Computed values

Mg11Cu4Zn9 (No. 65) was studied in r²SCAN, where its (ρλ)_max (worst transport axis) equals 16.1 ×10⁻¹⁶ Ω m².
Y3Cu6Sn5 (No. 71) was studied in r²SCAN, where its reflectance (λ = 450 nm) equals 49 %, its reflectance (λ = 550 nm) equals 52 %, its reflectance (λ = 633 nm) equals 57 % and its reflectance (λ = 650 nm) equals 57 %.
Within r²SCAN+rVV10, C28H28CdCl2N8 (No. 2) is found to have a volume per atom of 10.0 Å³ per atom.
Within r²SCAN, CaAgZn (No. 62) is found to have a 4d orbital population per Ag atom (occupied states) of 9.9, a centroid of the occupied Ag 4d PDOS (EF = 0) of -5.16 eV, a 3d orbital population per Zn atom (occupied states) of 10 and a centroid of the occupied Zn 3d PDOS (EF = 0) of -7.44 eV.
Within r²SCAN, MgPd7As2Te2 (No. 139) is found to have a Fermi-level density of states g(EF) in the presence of SOC of 0.42 per eV per atom.
KCaReH9 (No. 62) was studied in r²SCAN, where its volume per atom equals 9.8 Å³ per atom.
Y3Co2Si7 (No. 38) was studied in r²SCAN, where its heat of formation equals -0.63 eV per atom.
Cd2ScNbO6 (No. 14) was studied in r²SCAN, where its 4d orbital population per Cd atom (occupied states) equals 10, its occupied Cd 4d band centre relative to the VBM equals -6.33 eV, its 3d orbital population per Sc atom (occupied states) equals 1.2, its occupied Sc 3d band centre relative to the VBM equals -2.58 eV, its 4d orbital population per Nb atom (occupied states) equals 2.5 and its occupied Nb 4d band centre relative to the VBM equals -3.52 eV.
IrAuB (No. 70) was studied in r²SCAN, where its 5d orbital population per Ir atom (occupied states) equals 7.9, its centroid of the occupied Ir 5d PDOS (EF = 0) equals -3.90 eV, its 5d orbital population per Au atom (occupied states) equals 9.6, its centroid of the occupied Au 5d PDOS (EF = 0) equals -4.78 eV, its 2p orbital population per B atom (occupied states) equals 2.6 and its centroid of the occupied B 2p PDOS (EF = 0) equals -5.34 eV.
Within r²SCAN, YMgRhIn3 (No. 51) is found to have a C_abs/V of a small sphere in water (400–700 nm) of 14 μm²/μm³ and a C_abs/V of a small sphere in water (700–1350 nm) of 3.9 μm²/μm³.
NiAgZn4 (No. 12) was studied in r²SCAN, where its reflection dip wavelength λ_dip equals 570 nm and its dip reflectance equals 56 %.
Within r²SCAN, Sc6AuBi2 (No. 189) is found to have a Drude plasma energy ħΩ_p of 2.00 eV, an rms band velocity at the Fermi level of 2.47 ×10⁵ m/s, a resistivity–mean free path product (ρλ) of 31.3 ×10⁻¹⁶ Ω m², a lowest plasma frequency ωp of 1.35 eV, a maximum plasma frequency of 2.90 eV and a ρ × λ (best axis) of 15.5 ×10⁻¹⁶ Ω m².